Calculated properties

| compound | space group | case | method | absolute value of the volume change per inserted potassium atom [Å3] | average K intercalation voltage [V] | K insertion capacity [mAh/g] |
|---|---|---|---|---|---|---|
| F₇K₂W | P2₁, #4 | element: K | r2SCAN+U | 5.6 | 3.10 | 62 |
| titanyl fluoride | Amm2, #38 | element: K | r2SCAN+U | 5.3 | 2.78 | 78 |